Calculated properties

Formula  Symmetry  System  Method  Closest tungsten–sulfur distance, charge state -2 [Å]  off-center displacement of W (charge state -2) [Å]
Ge4SeS3  #2  tungsten substituting for germanium, chemically ordered alloy, 2i site, 3 S neighbors, mean bond length 2.44 Å  r2SCAN+rVV10  2.42  0.84